First-principles data

Task: estimate the PET-OMat-S (machine-learned potential) result for ordered AuAl1.25In0.75 in P-42m (remark: without LO-TO splitting).
Answer: highest phonon wavenumber at q = 0 (without LO–TO splitting) 277 cm^-1

Task: estimate the PET-OMat-S (machine-learned potential) result for PtNiGeSi in Pmc21.
Answer: mean atomic volume 15 A^3/atom

Task: estimate the SCAN result for GaAlNAs in Pmm2.
Answer: mean atomic volume 16 A^3/atom

Task: estimate the SevenNet-0 (machine-learned potential) result for SrHf7 in Pmm2 (+2.25% biaxial strain in the (001) plane) (remark: doubtful: it relaxed to a cell whose proportions differ from the given one's by over 8%).
Answer: strain energy per atom 6.029 meV per atom and average in-plane stress (tensile positive) 1.795 GPa

Q: What does GW (G₀W₀@PBE) give for half-Heusler TiCoAs in F-43m (at 10 GPa)?
A: The calculated direct band gap is 2.341 eV.

Q: What does vdW-DF give for CaTi4O8 in R-3m?
A: The electronic density of states near the Fermi level (within about 0.4 eV) is 0.484 states/eV per atom.

Q: What does DFT (PBEsol) give for a free-standing 2D crystal of InSbTe3 (in-plane strain: +2%, biaxial) (remark: doubtful)?
A: The EA is 4.7 eV.

Q: What does PET-OMat-S (machine-learned potential) give for SmS (samarium monosulfide) in Fm-3m (-2% [110] uniaxial strain)?
A: The strain energy per atom is 0.859 meV per atom and the σ (uniaxial, tension positive) is -0.700 GPa.

Q: What does r2SCAN meta-GGA give for a free-standing 2D crystal of Sn2NBr?
A: The EA is 4.8 eV.

Q: What does PET-OMat-S (machine-learned potential) give for HfTaNb2N4 in C2/m?
A: The heat of formation is -1.2 eV/atom.

Q: What does PET-OMat-S (machine-learned potential) give for MnCoB2 in Pmn21?
A: The mean atomic volume is 8 A^3/atom.

Q: What does DFT (PBEsol) give for Ge2ZrSiO6 in Pmm2 (on the lattice of Ge2ZrTiO6)?
A: The CBM effective mass is 0.41 m_e.